Simulation summary

MACE-MPA-0 (machine-learned potential) predicts that CaPdGa$_2$Ge (space group #107) (remark: without LO-TO splitting) has an ω$_{max}$(Γ) of 195 cm^-1.
B3PW91 predicts that wurtzite CdS (space group P63mc) (+1.5% biaxial strain in the (11-20) plane, other dimensions held) has a theoretical VBM–CBM gap of 2.19 eV. Measurements on unstrained CdS (wurtzite, P63mc) find a band gap of 2.42 eV (at Γ).
r²SCAN gives AuCu (space group #141) an average DOS within approximately ±0.2 eV of the Fermi level of 0.271 states/eV per atom, a ⟨v$_F$⟩ of 11.80 10⁵ m/s, an intraband plasma frequency ω$_p$ (isotropic average) of 8.218 eV, a Drude ħω_p (ab-plane component) of 7.893 eV, an intraband plasma frequency ω$_p$ (E ∥ c) of 8.831 eV and a (ρλ)_avg over directions of 8.627 10⁻¹⁶ Ω m².
r²SCAN predicts that Rb$_2$SCl$_4$IBr (space group #107) has a formation energy per atom of -1.10 eV atom⁻¹.
DSH predicts that Al$_2$Ga$_2$SbAs$_3$ (space group #25) has a theoretical VBM–CBM gap of 1.33 eV.
HSE06 predicts that Cd$_3$ZnTe$_3$S (space group #25) (+2% axial strain in the [001] direction) has a lowest Γ-point phonon frequency excluding acoustic modes (imaginary reported as negative) of 34.06 cm^-1.
PBEsol predicts that D019 Fe3Sn (space group P63/mmc) (+1% uniaxial strain along [1-100], other dimensions held) has an average DOS within approximately ±0.2 eV of the Fermi level of 0.649 states/eV per atom, a degree of spin polarisation around E$_F$ of -4.87 %, a maximum atom-resolved spin moment of 2.265 Bohr magnetons, a strain energy of 0.871 meV/atom and a tension-positive uniaxial stress of 1.976 GPa. Experimentally, unstrained Fe3Sn (D0_19, P63/mmc) has an ordered moment of 2.27 μB (for Fe, 77 K).
r²SCAN gives WMn$_2$ (space group #227) a volume per atom of 12.1 Å^3/atom.
HSE06 gives Ge$_3$Si$_5$ (space group #160) (ε = +1.6% along [0001], all other strain components zero) a theoretical lowest direct bandgap of 1.522 eV, a strain energy of 3.159 meV/atom and a tension-positive uniaxial stress of 2.968 GPa.
HSE06 gives CdZn$_2$WAs$_4$ (space group #121) (remark: without LO-TO splitting) an ω$_{max}$(Γ) of 271 cm^-1.
PBEsol predicts that La$_2$RhPtGa$_6$ (space group #38) has a v$_L$ (polycrystal) of 4.086 km/s, a polycrystalline shear wave velocity of 1.989 km/s and an elastic Debye temperature θ$_D$ of 247.3 K.
HSE06 predicts that Cs$_2$Ag$_2$SeTe (space group #99) (fixed Cs$_2$Na$_2$SeTe cell) has a theoretical lowest direct bandgap of 1.637 eV.
PBEsol0 gives Al$_2$S$_3$ (dialuminum trisulfide) (space group #109) a theoretical VBM–CBM gap of 4.85 eV. Measurements on Al2S3 (α, P61) find a band gap of 4.1 eV (300 K).
HSE06 predicts that MoPAs (space group #36) (biaxial ε$_∥$ = -2.25%, (001) plane) has a theoretical VBM–CBM gap of 0.00 eV.
PBEsol gives Cs$_3$Au$_2$I (space group #71) a formation energy per atom of -0.64 eV atom⁻¹.
r²SCAN gives Mg$_2$Hg$_4$Se$_5$Te (space group #156) a volume per atom of 29.5 Å^3/atom.
HSE06 gives Ga$_5$PAsSb$_3$ (space group #44) (fixed Al$_5$PAsSb$_3$ cell) a theoretical VBM–CBM gap of 0.82 eV.
r²SCAN predicts that corundum-type gallium sesquioxide (biaxial ε$_∥$ = +2%, (10$\bar{1}$0) plane) has a theoretical lowest direct bandgap of 3.347 eV. In the lab, unstrained Ga2O3 (corundum, R-3c) shows a smallest direct gap of 5.32 eV.
HSE06 gives Cs2ZrCl4Br2 (space group C2/m) a volume per atom of 35.1 Å^3/atom.
r²SCAN gives TiHfCu$_2$Ge$_4$ (space group #99) a basal-plane resistivity due to electron-phonon scattering at room temperature of 24.19 μΩ cm, a 300 K lattice-scattering resistivity along c of 43.54 μΩ cm, an electron-phonon coupling strength λ of 0.466 and an electron MFP at room temperature of 5.617 nm.
PET-OMAD-S (machine-learned potential) gives TiAg2Al (space group Fm-3m) a lowest Γ-point phonon frequency excluding acoustic modes (imaginary reported as negative) of 111.3 cm^-1.
DD-RSH-CAM gives CsO (space group Cmce) a theoretical VBM–CBM gap of 5.25 eV.
LAK predicts that SrSn3S4 (space group R-3m) has a formation energy per atom of -0.88 eV atom⁻¹.
PBE0 predicts that Sr2SeH2 (space group I4/mmm) (+2.25% shear strain between [110] and [001]) has a theoretical lowest direct bandgap of 3.963 eV.